According to r2SCAN, an O atom (bonded to 1 In, 1 Ga and 1 Zn; to 2 In and 1 Ga without the defect; 3.29 Å from the defect) at an O vacancy (charge +2; the missing O was bonded to 3 In and 1 Zn; nearest metals Zn at 1.7 Å, In at 2.2 Å, In at 2.3 Å, Ga at 3.1 Å and Ga at 3.3 Å) in amorphous InGaZnO4 (remark: not checked against measurements; a learned potential made the glass; includes a lasting rearrangement of the glass; without the cell's charged background, about 0.2 eV higher per unit of positive charge; with the core hole its sign may differ) has an O 1s binding energy shift in the initial-state approximation, relative to the O mean in the pristine film of -0.24 eV and an initial-state ΔBE(O 1s) vs. the same atom without the defect of -0.14 eV.